Calculated properties

[HISS] ZnCaBr2 in R-3m, rhombohedral, cell parameters taken from CaHgBr2: computed energy gap = 3.0 eV
[DFT (PBEsol)] TlSiP in R3m, rhombohedral: computed energy gap = 0.0 eV